## ScAl7N8 (Cm), substitutional iridium impurity at the scandium site, chemically ordered alloy
HSE06 results
shortest Ir–N bond length, q = -4: 2.09 Å
magnitude of the Ir displacement from its lattice site for defect charge -4: 0.63 Å